Calculated properties

r²SCAN predicts that Sr substituting for Ba in Ba2ZnAl7 (space group P-4m2) (1 in 8) has a substitutional energy of 0.05 eV.
MS-PBEl predicts that Mn replacing Ti (site 1 of 3) in orthorhombic Ti5Si (space group Cmmm, No. 65) (1 out of 30) (remark: doubtful: it includes the strain energy of another functional's geometry) has a substitutional energy of 0.40 eV.
r2SCAN+SOC gives Ru replacing Ir in cubic TaIrSi (space group F-43m, No. 216) (1 out of 16) a substitutional energy of 1.60 eV.
MS-B86bl gives As replacing S in 2H-NbS2 (space group P63/mmc, No. 194) (1 out of 16) (remark: doubtful: it includes the strain energy of another functional's geometry) a substitutional energy of 1.74 eV.
rMS-RPBEl gives Ag substituting for Ir in Ca4IrO6 (space group R-3c) (1 in 4) (remark: doubtful: it includes the strain energy of another functional's geometry) a substitutional energy of 2.44 eV.
PET-MAD-S 1.6 (machine-learned potential) gives C substituting for P in CaRhP (space group P213) (1 in 8) a substitutional energy of 2.15 eV.
DFT-LDA gives Zr replacing In in chalcopyrite CuInTe2 (1 out of 10) (remark: doubtful: it includes the strain energy of another functional's geometry) a substitutional energy of 0.16 eV.
r²SCAN predicts that La substituting for Y in Mg3Y3PdGa2 (space group P31m) (1 in 9) has a substitutional energy of 0.31 eV.
r2SCAN+D3(BJ)-ATM gives Si replacing P in tetragonal Cu3PSe4 (space group I-42m, No. 121) (1 out of 4) a substitutional energy of -1.32 eV.
GGA-PBEsol predicts that Ag substituting for Bi in Bi2Ge3O9 (space group P63/m) (1 in 4) has a substitutional energy of 5.57 eV.
r2SCAN+rVV10 predicts that In replacing Ga (site 1 of 3) in tetragonal Sr2Pd3AuGa4 (space group P-4m2, No. 115) (1 out of 16) has a substitutional energy of 0.15 eV.
GGA-PBEsol predicts that Pb replacing Mn in triclinic CsMnTe2 (space group P-1, No. 2) (1 out of 8) has a substitutional energy of 0.68 eV.
SevenNet-0 (machine-learned potential) gives Li substituting for Ag (site 2 of 5) in Pd4Ag5Sn3 (space group P3m1) (1 in 20) a substitutional energy of -0.65 eV.
r2SCAN+SOC gives Na replacing La in rhombohedral perovskite LaCuO3 (1 out of 8) (remark: doubtful: it includes the strain energy of another functional's geometry) a substitutional energy of 7.50 eV.
GGA-PBEsol gives Nb substituting for Ti (next to 2 Co, 4 Cu and 8 Ti) in Ti2CoCu (space group P4mm) (1 in 16) a substitutional energy of 0.25 eV.
PET-OMat-S (machine-learned potential) gives Cl substituting for S in CsCu3S2 (space group P-3m1) (1 in 12) a substitutional energy of 0.67 eV.